First-principles data

r²SCAN+rVV10 predicts that monoclinic BiCdO2Cl in P21/m, No. 11 has a density of 6.97 g/cm³, a decomposition energy ΔEd (compound minus competing phases) of -7 meV atom⁻¹ and a cohesive energy of the solid of 3.61 eV/atom.
r²SCAN+U gives monoclinic Li2FeO3 (lithium iron oxide) in C2/m, No. 12 a density of 3.84 g/cm³ and a decomposition energy ΔEd (compound minus competing phases) of 8 meV atom⁻¹.
r2SCAN meta-GGA gives Mg2SnS4 in Pnma a density of 3.21 g/cm³, a decomposition energy ΔEd (compound minus competing phases) of 10 meV atom⁻¹ and a cohesive energy of the solid of 3.80 eV/atom. When Mg2SnS4 (Pnma) is measured, the density is 3.237 g/cm³ (orthorhombic, single crystal, calculated from X-ray cell).
r2SCAN meta-GGA gives tetragonal Sr2CoRh3Si4 (strontium cobalt rhodium silicide) in P-4m2, No. 115 a density of 6.16 g/cm³, a decomposition energy ΔEd (compound minus competing phases) of 15 meV atom⁻¹, a cohesive energy of the solid of 5.17 eV/atom and a density of states at the Fermi energy of 0.29 per eV per atom.
r²SCAN+rVV10 gives orthorhombic ordered Mg0.5Cd0.5Te0.25S0.75 in Pmc21, No. 26 a density of 3.99 g/cm³, a decomposition energy ΔEd (compound minus competing phases) of 63 meV atom⁻¹ and a cohesive energy of the solid of 3.37 eV/atom.
r²SCAN+rVV10 gives orthorhombic PuSBr in Pmmn, No. 59 a density of 6.56 g/cm³, a decomposition energy ΔEd (compound minus competing phases) of 51 meV atom⁻¹ and a cohesive energy of the solid of 4.76 eV/atom.
r2SCAN meta-GGA gives trigonal Cs2HfF6 (cesium hafnium fluoride) in P-3m1, No. 164 a density of 5.27 g/cm³, a decomposition energy ΔEd (compound minus competing phases) of -43 meV atom⁻¹ and a cohesive energy of the solid of 5.16 eV/atom.
r²SCAN+rVV10 gives cubic K3Sb a density of 2.70 g/cm³ and a cohesive energy of the solid of 1.94 eV/atom. When it is measured, the density is 2.59 g/cm³ (cubic, BiF3 type, X-ray density).
r2SCAN meta-GGA gives triclinic Tm2S3 (thulium sulfide) in P-1, No. 2 a density of 5.94 g/cm³ and a decomposition energy ΔEd (compound minus competing phases) of 29 meV atom⁻¹. As measured, Tm2S3 (Ho2S3 type, P21/m) has a density of 6.27 g/cm³.
r2SCAN meta-GGA predicts that Mn3SiO8 in Cmmm has a density of 5.03 g/cm³, a decomposition energy ΔEd (compound minus competing phases) of 48 meV atom⁻¹ and a cohesive energy of the solid of 5.30 eV/atom.
r²SCAN+U predicts that orthorhombic Sr3Co2O6 (strontium cobalt oxide) in Imm2, No. 44 has a density of 5.29 g/cm³ and a decomposition energy ΔEd (compound minus competing phases) of 13 meV atom⁻¹.
r²SCAN+rVV10 predicts that PdBr2 in I41/a (no spin) has a density of 5.78 g/cm³ and a cohesive energy of the solid of 2.87 eV/atom. In the lab, PdBr2 (P21/c) shows a cohesive energy of 2.47 eV per atom (heats of formation). In the lab, PdBr2 (monoclinic, P21/c) shows a density of 5.173 g/cm³ (289 K).
r2SCAN meta-GGA predicts that CsAgAlF6 in C2/c has a density of 4.52 g/cm³, a decomposition energy ΔEd (compound minus competing phases) of -11 meV atom⁻¹ and a cohesive energy of the solid of 4.27 eV/atom.
r2SCAN meta-GGA gives orthorhombic Cs3YSb2 (cesium yttrium antimonide) in Ibam, No. 72 a density of 3.95 g/cm³, a decomposition energy ΔEd (compound minus competing phases) of -16 meV atom⁻¹ and a cohesive energy of the solid of 2.71 eV/atom.
r2SCAN meta-GGA predicts that trigonal Cs2TlGaF6 (cesium thallium gallium fluoride) in P-3m1, No. 164 has a density of 4.56 g/cm³, a decomposition energy ΔEd (compound minus competing phases) of 56 meV atom⁻¹ and a cohesive energy of the solid of 3.92 eV/atom.
GGA-PBE predicts that orthorhombic VMoBC in Cmcm, No. 63 has a density of 7.13 g/cm³, a cohesive energy of the solid of 6.94 eV/atom and a density of states at the Fermi energy of 0.48 per eV per atom.